DFT (r2SCAN) predicts that Ti2VC3 (space group #71) has an electrical resistivity of a square nanowire 8 nm wide at room temperature (r2SCAN, with any SOC correction) of 32.8 μΩ·cm, an electron Drude lifetime τD at room temperature from r2SCAN, with spin–orbit correction if any of 8.0 fs, a phonon-limited resistivity at 77 K from the Ziman formula (r2SCAN, including any spin-orbit correction) of 1.92 μΩ·cm, an ωp (r2SCAN + SOC correction, if any) of 4.71 eV, a temperature coefficient of the phonon-limited resistivity at room temperature of 0.467 % per K and a r2SCAN electrical resistivity anisotropy ratio (max/min, including any SOC correction) of 1.37. DFT (r2SCAN) gives Zr2Ni3 (space group #43) an electrical resistivity of a square nanowire 8 nm wide at room temperature (r2SCAN, with any SOC correction) of 99.9 μΩ·cm, an electron Drude lifetime τD at room temperature from r2SCAN, with spin–orbit correction if any of 10.4 fs, a phonon-limited resistivity at 77 K from the Ziman formula (r2SCAN, including any spin-orbit correction) of 15.95 μΩ·cm, an ωp (r2SCAN + SOC correction, if any) of 2.22 eV, a temperature coefficient of the phonon-limited resistivity at room temperature of 0.358 % per K and a r2SCAN electrical resistivity anisotropy ratio (max/min, including any SOC correction) of 1.64. DFT (r2SCAN) predicts that δ-Pd2Al3 has an electrical resistivity of a square nanowire 8 nm wide at room temperature (r2SCAN, with any SOC correction) of 20.4 μΩ·cm, an electron momentum relaxation time at room temperature (Drude model) of 22.4 fs, a phonon-limited resistivity at 77 K from the Ziman formula (r2SCAN, including any spin-orbit correction) of 0.74 μΩ·cm, a plasma energy ħω_p (r2SCAN) of 5.90 eV, a r2SCAN phonon-limited temperature coefficient of resistivity α at room temperature with any correction for spin-orbit coupling of 0.387 % per K and a r2SCAN electrical resistivity anisotropy ratio (max/min, including any SOC correction) of 1.38. DFT (r2SCAN) gives LaZnGa (space group #12) an electrical resistivity of a square nanowire 8 nm wide at room temperature (r2SCAN, with any SOC correction) of 97.5 μΩ·cm, an electron momentum relaxation time at room temperature (Drude model) of 14.6 fs, a phonon-limited resistivity at 77 K from the Ziman formula (r2SCAN, including any spin-orbit correction) of 12.29 μΩ·cm, a plasma energy ħω_p (r2SCAN) of 2.30 eV, a r2SCAN phonon-limited temperature coefficient of resistivity α at room temperature with any correction for spin-orbit coupling of 0.348 % per K and a r2SCAN electrical resistivity anisotropy ratio (max/min, including any SOC correction) of 1.52. DFT (r2SCAN) gives Sm3ZnO (space group Cmcm) an electrical resistivity of a square nanowire 8 nm wide at room temperature (r2SCAN, with any SOC correction) of 99.3 μΩ·cm, an electron momentum relaxation time at room temperature (Drude model) of 7.09 fs, a phonon-limited resistivity at 77 K from the Ziman formula (r2SCAN, including any spin-orbit correction) of 19.30 μΩ·cm, a plasma energy ħω_p (r2SCAN) of 2.66 eV, a r2SCAN phonon-limited temperature coefficient of resistivity α at room temperature with any correction for spin-orbit coupling of 0.350 % per K and a r2SCAN electrical resistivity anisotropy ratio (max/min, including any SOC correction) of 1.47. DFT (r2SCAN) predicts that Y4N3 (space group #166) has an electrical resistivity of a square nanowire 8 nm wide at room temperature (r2SCAN, with any SOC correction) of 42.5 μΩ·cm, an electron Drude lifetime τD at room temperature from r2SCAN, with spin–orbit correction if any of 20.4 fs, a phonon-limited resistivity at 77 K from the Ziman formula (r2SCAN, including any spin-orbit correction) of 2.26 μΩ·cm, a plasma energy ħω_p (r2SCAN) of 2.84 eV, a r2SCAN phonon-limited temperature coefficient of resistivity α at room temperature with any correction for spin-orbit coupling of 0.437 % per K and a r2SCAN electrical resistivity anisotropy ratio (max/min, including any SOC correction) of 6.03. DFT (r2SCAN) gives CaZr2Rh3 (space group #123) an electrical resistivity of a square nanowire 8 nm wide at room temperature (r2SCAN, with any SOC correction) of 20.1 μΩ·cm, an electron Drude lifetime τD at room temperature from r2SCAN, with spin–orbit correction if any of 16.5 fs, a phonon-limited resistivity at 77 K from the Ziman formula (r2SCAN, including any spin-orbit correction) of 3.17 μΩ·cm, an ωp (r2SCAN + SOC correction, if any) of 4.27 eV, a r2SCAN phonon-limited temperature coefficient of resistivity α at room temperature with any correction for spin-orbit coupling of 0.349 % per K and a ρ_max/ρ_min over crystal directions of 1.51. DFT (r2SCAN) gives Pd2Zn (space group #62) an electrical resistivity of a square nanowire 8 nm wide at room temperature (r2SCAN, with any SOC correction) of 12.5 μΩ·cm, an electron Drude lifetime τD at room temperature from r2SCAN, with spin–orbit correction if any of 38.2 fs, a phonon-limited resistivity at 77 K from the Ziman formula (r2SCAN, including any spin-orbit correction) of 1.07 μΩ·cm, a plasma energy ħω_p (r2SCAN) of 4.64 eV, a r2SCAN phonon-limited temperature coefficient of resistivity α at room temperature with any correction for spin-orbit coupling of 0.353 % per K and a r2SCAN electrical resistivity anisotropy ratio (max/min, including any SOC correction) of 1.67. DFT (r2SCAN) gives LaZnC (space group #12) an electrical resistivity of a square nanowire 8 nm wide at room temperature (r2SCAN, with any SOC correction) of 67.9 μΩ·cm, an electron Drude lifetime τD at room temperature from r2SCAN, with spin–orbit correction if any of 4.7 fs, a phonon-limited electrical resistivity at 77 K from the Ziman formula of 13.34 μΩ·cm, an ωp (r2SCAN + SOC correction, if any) of 3.69 eV, a r2SCAN phonon-limited temperature coefficient of resistivity α at room temperature with any correction for spin-orbit coupling of 0.366 % per K and a r2SCAN electrical resistivity anisotropy ratio (max/min, including any SOC correction) of 3.03. DFT (r2SCAN) predicts that Nb7Mo5 (space group Cmmm) has an electrical resistivity of a square nanowire 8 nm wide at room temperature (r2SCAN, with any SOC correction) of 14.8 μΩ·cm, an electron Drude lifetime τD at room temperature from r2SCAN, with spin–orbit correction if any of 11.0 fs, a phonon-limited resistivity at 77 K from the Ziman formula (r2SCAN, including any spin-orbit correction) of 1.03 μΩ·cm, an ωp (r2SCAN + SOC correction, if any) of 7.44 eV, a r2SCAN phonon-limited temperature coefficient of resistivity α at room temperature with any correction for spin-orbit coupling of 0.372 % per K and a ρ_max/ρ_min over crystal directions of 1.47. DFT (r2SCAN) gives Sc2ZnN (space group Cmcm) an electrical resistivity of a square nanowire 8 nm wide at room temperature (r2SCAN, with any SOC correction) of 24.5 μΩ·cm, an electron Drude lifetime τD at room temperature from r2SCAN, with spin–orbit correction if any of 14.1 fs, a phonon-limited resistivity at 77 K from the Ziman formula (r2SCAN, including any spin-orbit correction) of 4.17 μΩ·cm, an ωp (r2SCAN + SOC correction, if any) of 2.92 eV, a r2SCAN phonon-limited temperature coefficient of resistivity α at room temperature with any correction for spin-orbit coupling of 0.416 % per K and a ρ_max/ρ_min over crystal directions of 9.93. DFT (r2SCAN) gives TiNb2C3 (space group #12) an electrical resistivity of a square nanowire 8 nm wide at room temperature (r2SCAN, with any SOC correction) of 34.1 μΩ·cm, an electron Drude lifetime τD at room temperature from r2SCAN, with spin–orbit correction if any of 6.4 fs, a phonon-limited resistivity at 77 K from the Ziman formula (r2SCAN, including any spin-orbit correction) of 1.98 μΩ·cm, an ωp (r2SCAN + SOC correction, if any) of 5.80 eV, a r2SCAN phonon-limited temperature coefficient of resistivity α at room temperature with any correction for spin-orbit coupling of 0.446 % per K and a r2SCAN electrical resistivity anisotropy ratio (max/min, including any SOC correction) of 1.27. DFT (r2SCAN) predicts that ZrNbNi6 (space group P-6m2) has an electrical resistivity of a square nanowire 8 nm wide at room temperature (r2SCAN, with any SOC correction) of 43.4 μΩ·cm, an electron Drude lifetime τD at room temperature from r2SCAN, with spin–orbit correction if any of 16.8 fs, a phonon-limited resistivity at 77 K from the Ziman formula (r2SCAN, including any spin-orbit correction) of 4.22 μΩ·cm, an ωp (r2SCAN + SOC correction, if any) of 2.96 eV, a temperature coefficient of the phonon-limited resistivity at room temperature of 0.374 % per K and a r2SCAN electrical resistivity anisotropy ratio (max/min, including any SOC correction) of 1.48. DFT (r2SCAN) gives D019 Ti3In (space group #194) an electrical resistivity of a square nanowire 8 nm wide at room temperature (r2SCAN, with any SOC correction) of 58.9 μΩ·cm, an electron Drude lifetime τD at room temperature from r2SCAN, with spin–orbit correction if any of 13.5 fs, a phonon-limited electrical resistivity at 77 K from the Ziman formula of 9.51 μΩ·cm, an ωp (r2SCAN + SOC correction, if any) of 2.24 eV, a r2SCAN phonon-limited temperature coefficient of resistivity α at room temperature with any correction for spin-orbit coupling of 0.372 % per K and a r2SCAN electrical resistivity anisotropy ratio (max/min, including any SOC correction) of 2.31. DFT (r2SCAN) gives Ni4Si (space group #87) an electrical resistivity of a square nanowire 8 nm wide at room temperature (r2SCAN, with any SOC correction) of 20.8 μΩ·cm, an electron momentum relaxation time at room temperature (Drude model) of 22.8 fs, a phonon-limited resistivity at 77 K from the Ziman formula (r2SCAN, including any spin-orbit correction) of 1.20 μΩ·cm, a plasma energy ħω_p (r2SCAN) of 4.57 eV, a r2SCAN phonon-limited temperature coefficient of resistivity α at room temperature with any correction for spin-orbit coupling of 0.383 % per K and a r2SCAN electrical resistivity anisotropy ratio (max/min, including any SOC correction) of 1.14. DFT (r2SCAN) gives Zr2GeSi3 (space group Pmmn) an electrical resistivity of a square nanowire 8 nm wide at room temperature (r2SCAN, with any SOC correction) of 35.1 μΩ·cm, an electron Drude lifetime τD at room temperature from r2SCAN, with spin–orbit correction if any of 19.3 fs, a phonon-limited resistivity at 77 K from the Ziman formula (r2SCAN, including any spin-orbit correction) of 1.69 μΩ·cm, an ωp (r2SCAN + SOC correction, if any) of 3.67 eV, a r2SCAN phonon-limited temperature coefficient of resistivity α at room temperature with any correction for spin-orbit coupling of 0.402 % per K and a ρ_max/ρ_min over crystal directions of 3.12. DFT (r2SCAN) gives Ni7Zn2Ga3 (space group #69) an electrical resistivity of a square nanowire 8 nm wide at room temperature (r2SCAN, with any SOC correction) of 13.8 μΩ·cm, an electron Drude lifetime τD at room temperature from r2SCAN, with spin–orbit correction if any of 23.1 fs, a phonon-limited electrical resistivity at 77 K from the Ziman formula of 1.32 μΩ·cm, an ωp (r2SCAN + SOC correction, if any) of 4.96 eV, a r2SCAN phonon-limited temperature coefficient of resistivity α at room temperature with any correction for spin-orbit coupling of 0.363 % per K and a r2SCAN electrical resistivity anisotropy ratio (max/min, including any SOC correction) of 2.33. DFT (r2SCAN) predicts that Cu8As (space group #139) has an electrical resistivity of a square nanowire 8 nm wide at room temperature (r2SCAN, with any SOC correction) of 17.7 μΩ·cm, an electron Drude lifetime τD at room temperature from r2SCAN, with spin–orbit correction if any of 12.9 fs, a phonon-limited electrical resistivity at 77 K from the Ziman formula of 1.67 μΩ·cm, an ωp (r2SCAN + SOC correction, if any) of 6.27 eV, a r2SCAN phonon-limited temperature coefficient of resistivity α at room temperature with any correction for spin-orbit coupling of 0.355 % per K and a r2SCAN electrical resistivity anisotropy ratio (max/min, including any SOC correction) of 1.18. DFT (r2SCAN) gives LaCdAl (space group #12) an electrical resistivity of a square nanowire 8 nm wide at room temperature (r2SCAN, with any SOC correction) of 77.7 μΩ·cm, an electron Drude lifetime τD at room temperature from r2SCAN, with spin–orbit correction if any of 13.4 fs, a phonon-limited resistivity at 77 K from the Ziman formula (r2SCAN, including any spin-orbit correction) of 10.94 μΩ·cm, a plasma energy ħω_p (r2SCAN) of 2.48 eV, a r2SCAN phonon-limited temperature coefficient of resistivity α at room temperature with any correction for spin-orbit coupling of 0.353 % per K and a r2SCAN electrical resistivity anisotropy ratio (max/min, including any SOC correction) of 1.88. DFT (r2SCAN) gives Ti3GeN (space group Cmcm) an electrical resistivity of a square nanowire 8 nm wide at room temperature (r2SCAN, with any SOC correction) of 22.8 μΩ·cm, an electron Drude lifetime τD at room temperature from r2SCAN, with spin–orbit correction if any of 15.1 fs, a phonon-limited resistivity at 77 K from the Ziman formula (r2SCAN, including any spin-orbit correction) of 2.59 μΩ·cm, an ωp (r2SCAN + SOC correction, if any) of 3.26 eV, a r2SCAN phonon-limited temperature coefficient of resistivity α at room temperature with any correction for spin-orbit coupling of 0.415 % per K and a r2SCAN electrical resistivity anisotropy ratio (max/min, including any SOC correction) of 4.24. DFT (r2SCAN) predicts that Sc2NS (space group #194) has an electrical resistivity of a square nanowire 8 nm wide at room temperature (r2SCAN, with any SOC correction) of 27.5 μΩ·cm, an electron Drude lifetime τD at room temperature from r2SCAN, with spin–orbit correction if any of 12.3 fs, a phonon-limited resistivity at 77 K from the Ziman formula (r2SCAN, including any spin-orbit correction) of 1.35 μΩ·cm, an ωp (r2SCAN + SOC correction, if any) of 3.85 eV, a temperature coefficient of the phonon-limited resistivity at room temperature of 0.450 % per K and a r2SCAN electrical resistivity anisotropy ratio (max/min, including any SOC correction) of 8.44. DFT (r2SCAN) predicts that Zr3NbC4 (space group #166) has an electrical resistivity of a square nanowire 8 nm wide at room temperature (r2SCAN, with any SOC correction) of 59.2 μΩ·cm, an electron Drude lifetime τD at room temperature from r2SCAN, with spin–orbit correction if any of 7.4 fs, a phonon-limited resistivity at 77 K from the Ziman formula (r2SCAN, including any spin-orbit correction) of 3.65 μΩ·cm, an ωp (r2SCAN + SOC correction, if any) of 4.24 eV, a temperature coefficient of the phonon-limited resistivity at room temperature of 0.447 % per K and a r2SCAN electrical resistivity anisotropy ratio (max/min, including any SOC correction) of 1.03. DFT (r2SCAN) gives Sc2InS4 (space group #227) an electrical resistivity of a square nanowire 8 nm wide at room temperature (r2SCAN, with any SOC correction) of 180.6 μΩ·cm, an electron Drude lifetime τD at room temperature from r2SCAN, with spin–orbit correction if any of 5.5 fs, a phonon-limited electrical resistivity at 77 K from the Ziman formula of 21.48 μΩ·cm, an ωp (r2SCAN + SOC correction, if any) of 2.54 eV, a r2SCAN phonon-limited temperature coefficient of resistivity α at room temperature with any correction for spin-orbit coupling of 0.367 % per K and a r2SCAN electrical resistivity anisotropy ratio (max/min, including any SOC correction) of 1.00. DFT (r2SCAN) predicts that V4SiC3 (space group #194) has an electrical resistivity of a square nanowire 8 nm wide at room temperature (r2SCAN, with any SOC correction) of 65.2 μΩ·cm, an electron Drude lifetime τD at room temperature from r2SCAN, with spin–orbit correction if any of 5.7 fs, a phonon-limited resistivity at 77 K from the Ziman formula (r2SCAN, including any spin-orbit correction) of 4.95 μΩ·cm, an ωp (r2SCAN + SOC correction, if any) of 3.78 eV, a r2SCAN phonon-limited temperature coefficient of resistivity α at room temperature with any correction for spin-orbit coupling of 0.438 % per K and a ρ_max/ρ_min over crystal directions of 1.27. DFT (r2SCAN) predicts that Ba2CuZn (space group #194) has an electrical resistivity of a square nanowire 8 nm wide at room temperature (r2SCAN, with any SOC correction) of 62.0 μΩ·cm, an electron Drude lifetime τD at room temperature from r2SCAN, with spin–orbit correction if any of 8.4 fs, a phonon-limited resistivity at 77 K from the Ziman formula (r2SCAN, including any spin-orbit correction) of 10.80 μΩ·cm, an ωp (r2SCAN + SOC correction, if any) of 3.48 eV, a r2SCAN phonon-limited temperature coefficient of resistivity α at room temperature with any correction for spin-orbit coupling of 0.340 % per K and a ρ_max/ρ_min over crystal directions of 1.19. DFT (r2SCAN) predicts that Ni3Cd2In (space group #191) has an electrical resistivity of a square nanowire 8 nm wide at room temperature (r2SCAN, with any SOC correction) of 19.9 μΩ·cm, an electron Drude lifetime τD at room temperature from r2SCAN, with spin–orbit correction if any of 22.4 fs, a phonon-limited resistivity at 77 K from the Ziman formula (r2SCAN, including any spin-orbit correction) of 2.21 μΩ·cm, an ωp (r2SCAN + SOC correction, if any) of 4.23 eV, a r2SCAN phonon-limited temperature coefficient of resistivity α at room temperature with any correction for spin-orbit coupling of 0.354 % per K and a ρ_max/ρ_min over crystal directions of 2.45. DFT (r2SCAN) predicts that Tm4S3 (space group Cmmm) has an electrical resistivity of a square nanowire 8 nm wide at room temperature (r2SCAN, with any SOC correction) of 59.9 μΩ·cm, an electron Drude lifetime τD at room temperature from r2SCAN, with spin–orbit correction if any of 9.9 fs, a phonon-limited resistivity at 77 K from the Ziman formula (r2SCAN, including any spin-orbit correction) of 7.97 μΩ·cm, an ωp (r2SCAN + SOC correction, if any) of 3.38 eV, a temperature coefficient of the phonon-limited resistivity at room temperature of 0.358 % per K and a r2SCAN electrical resistivity anisotropy ratio (max/min, including any SOC correction) of 1.38. DFT (r2SCAN) predicts that PrMo2Si2C (space group #123) has an electrical resistivity of a square nanowire 8 nm wide at room temperature (r2SCAN, with any SOC correction) of 65.8 μΩ·cm, an electron Drude lifetime τD at room temperature from r2SCAN, with spin–orbit correction if any of 6.1 fs, a phonon-limited resistivity at 77 K from the Ziman formula (r2SCAN, including any spin-orbit correction) of 7.03 μΩ·cm, an ωp (r2SCAN + SOC correction, if any) of 3.90 eV, a r2SCAN phonon-limited temperature coefficient of resistivity α at room temperature with any correction for spin-orbit coupling of 0.395 % per K and a ρ_max/ρ_min over crystal directions of 1.12.